{"formula": "Mn4NiIrAs", "sg": "P4/mmm, No. 123", "xc": "r²SCAN", "mass density [g/cc]": 8.65, "energy above the convex hull of competing phases [meV per atom]": 89, "cohesive energy [eV/atom]": 4.24, "density of states at the Fermi energy [per eV per atom]": 0.48}
{"formula": "MgB4", "sg": "Pnma, No. 62", "xc": "diffusion Monte Carlo on cohesion (with LDA's fixed nodes)", "DMC cohesive energy [eV/atom]": 5.28}
{"formula": "Mn2FeCo", "sg": "P4/nmm, No. 129", "xc": "r²SCAN", "calculated VBM–CBM gap [eV]": 0.00}
{"formula": "YCoMnF7", "sg": "P2_1/c, No. 14", "xc": "r²SCAN+U", "energy above the convex hull of competing phases [meV per atom]": 12}
{"formula": "ScAlZrSe5", "sg": "P2_1/m, No. 11", "xc": "r²SCAN+rVV10", "average volume per atom [A^3/atom]": 25.6}
{"formula": "(110)-oriented Au2NbSbO6 surface", "sg": "C2/m, No. 12", "xc": "r²SCAN", "γ_surf [J/m2]": 0.65}
{"formula": "Th2TiWN6", "sg": "Fm-3m", "xc": "r²SCAN", "total magnetic moment per atom [μB/atom]": 0.00}
{"formula": "Cs4NaPbNS3", "sg": "P1, No. 1", "xc": "r²SCAN", "E_f [eV/atom]": -0.98}